- cubic ordered Mg$_{0.125}$Zn$_{0.875}$Se (space group F$\bar{4}$3m, #216), Pd$_{\mathrm{Zn}}$, ordered alloy, 4-fold Se-coordinated 4b site, mean host bond length 2.47 Å, pure-element chemical potentials: HSE06 (remark: a hybrid suits this metal reservoir poorly; not checked against measurements) E$_{form}$ (E$_{F}$ at midgap) 2.35 eV, lowest-formation-energy charge state at midgap 0.00 e, defect formation energy ΔH$_{D}$,q (q = +1, E$_{F}$ = E$_{V}$) 1.97 eV, defect formation energy ΔH$_{D}$,q (q = 0, E$_{F}$ = E$_{V}$) 2.35 eV, defect formation energy ΔH$_{D}$,q (q = -1, E$_{F}$ = E$_{V}$) 3.66 eV